Computed values

Nb-substituted 2H-MoS₂ (P63/mmc, 2% of Mo replaced, N_Nb = 3.7×10²⁰ cm⁻³), bulk layered crystal, periodic array of neutral dopants, at the undoped r2SCAN+rVV10 lattice, site symmetry -6m2
functional: r2SCAN+rVV10
remark: not checked against measurements
average Nb nearest-neighbor distance: 2.445 Å
magnitude of the Nb off-centring from the lattice site: 0.00 Å
mean undoped-host bond length at the substitution site: 2.405 Å